tetragonal NiPt₃ (#123) by DFT (r2SCAN) -> rms thermal displacement of Ni atoms parallel to c at 298 K 0.066 Å, square root of the mean-square displacement (MSD) of Ni along an axis normal to c at 298 K 0.073 Å, rms thermal displacement of Pt atoms parallel to c at 298 K 0.067 Å, square root of the mean-square displacement (MSD) of Pt along an axis normal to c at 298 K 0.063 Å
CuSnF6 (P-1) by DFT (r2SCAN) -> rms displacement of F along the a axis at 298 K 0.125 Å, rms vibrational amplitude of F in the b direction at 298 K 0.127 Å, rms thermal displacement of F atoms parallel to c at 298 K 0.124 Å
MnP-type ruthenium monophosphide by DFT (r2SCAN) -> rms displacement of Ru along the a axis at 298 K 0.057 Å, rms vibrational amplitude of Ru in the b direction at 298 K 0.101 Å, rms thermal displacement of Ru atoms parallel to c at 298 K 0.067 Å, rms displacement of P along the a axis at 298 K 0.069 Å, rms vibrational amplitude of P in the b direction at 298 K 0.066 Å, rms thermal displacement of P atoms parallel to c at 298 K 0.068 Å
rhombohedral BiNi₂O₆Sc (#146) by r2SCAN+U -> rms thermal displacement of Bi atoms parallel to c at 298 K 0.059 Å, square root of the mean-square displacement (MSD) of Bi along an axis normal to c at 298 K 0.055 Å, rms thermal displacement of Ni atoms parallel to c at 298 K 0.069 Å, square root of the mean-square displacement (MSD) of Ni along an axis normal to c at 298 K 0.065 Å, rms thermal displacement of Sc atoms parallel to c at 298 K 0.067 Å, square root of the mean-square displacement (MSD) of Sc along an axis normal to c at 298 K 0.065 Å
monoclinic CsLuO₈W₂ (#13) by DFT (r2SCAN) -> rms displacement of W along the a axis at 298 K 0.082 Å, rms vibrational amplitude of W in the b direction at 298 K 0.071 Å, rms thermal displacement of W atoms parallel to c at 298 K 0.070 Å, rms displacement of O along the a axis at 298 K 0.105 Å, rms vibrational amplitude of O in the b direction at 298 K 0.096 Å, rms thermal displacement of O atoms parallel to c at 298 K 0.093 Å
wurtz-stannite CCdTS by DFT (r2SCAN) -> rms displacement of Sn along the a axis at 298 K 0.099 Å, rms vibrational amplitude of Sn in the b direction at 298 K 0.098 Å, rms thermal displacement of Sn atoms parallel to c at 298 K 0.095 Å, rms displacement of S along the a axis at 298 K 0.106 Å, rms vibrational amplitude of S in the b direction at 298 K 0.104 Å, rms thermal displacement of S atoms parallel to c at 298 K 0.101 Å
orthorhombic AsFeNb (#62) by DFT (r2SCAN) -> rms displacement of As along the a axis at 298 K 0.070 Å, rms vibrational amplitude of As in the b direction at 298 K 0.066 Å, rms thermal displacement of As atoms parallel to c at 298 K 0.078 Å
CdSiN2 (I-42d) by DFT (r2SCAN) -> rms thermal displacement of Cd atoms parallel to c at 298 K 0.085 Å, square root of the mean-square displacement (MSD) of Cd along an axis normal to c at 298 K 0.070 Å, rms thermal displacement of Si atoms parallel to c at 298 K 0.056 Å, square root of the mean-square displacement (MSD) of Si along an axis normal to c at 298 K 0.054 Å, rms thermal displacement of N atoms parallel to c at 298 K 0.069 Å, square root of the mean-square displacement (MSD) of N along an axis normal to c at 298 K 0.063 Å
triclinic CoMn₂O₉Sr₄ (#1) by r2SCAN+U -> rms displacement of Sr along the a axis at 298 K 0.083 Å, rms vibrational amplitude of Sr in the b direction at 298 K 0.078 Å, rms thermal displacement of Sr atoms parallel to c at 298 K 0.078 Å, rms displacement of Co along the a axis at 298 K 0.062 Å, rms vibrational amplitude of Co in the b direction at 298 K 0.117 Å, rms thermal displacement of Co atoms parallel to c at 298 K 0.126 Å
monoclinic Ho₃NdS₆ (#11) by DFT (r2SCAN) -> rms displacement of Nd along the a axis at 298 K 0.082 Å, rms vibrational amplitude of Nd in the b direction at 298 K 0.076 Å, rms thermal displacement of Nd atoms parallel to c at 298 K 0.084 Å, rms displacement of Ho along the a axis at 298 K 0.088 Å, rms vibrational amplitude of Ho in the b direction at 298 K 0.082 Å, rms thermal displacement of Ho atoms parallel to c at 298 K 0.084 Å
paraelectric tin hypothiodiphosphate by DFT (r2SCAN) -> rms displacement of S along the a axis at 298 K 0.132 Å, rms vibrational amplitude of S in the b direction at 298 K 0.145 Å, rms thermal displacement of S atoms parallel to c at 298 K 0.148 Å
Pr2SiO4Te (Pbcm) by DFT (r2SCAN) -> rms displacement of O along the a axis at 298 K 0.079 Å, rms vibrational amplitude of O in the b direction at 298 K 0.082 Å, rms thermal displacement of O atoms parallel to c at 298 K 0.080 Å, rms displacement of Te along the a axis at 298 K 0.075 Å, rms vibrational amplitude of Te in the b direction at 298 K 0.097 Å, rms thermal displacement of Te atoms parallel to c at 298 K 0.087 Å